Crystal & Space group & Method & Electron density of states mass [m_e] & Effective density of conduction states at 300 K [per cm³] & Distance to the next conduction band of its spin [eV] & Hole mass [m_e] & Hole density of states mass [m_e] & Effective density of valence states at 300 K [per cm³] \\
\hline
Ca2Fe(BO3)2 & No. 2 & r2SCAN+U & 9.0 & 6.8e+20 & 0.09 & 19 & 15 & 1.4e+21 \\